Calculated properties

## an O vacancy with added 2 H near the interface of amorphous Al2O3 on amorphous SiO2, 0.6 Å into the amorphous Al2O3 from interface 1
HSE06 hybrid DFT results
remark: one site in one model; a metastable level; includes a wider rearrangement of the stack; this method missed its lab check
thermodynamic transition level ε(+2/+1) relative to the valence band maximum of amorphous Al₂O₃: 4.83 eV
thermodynamic transition level ε(+1/0) relative to the valence band maximum of amorphous Al₂O₃: 1.38 eV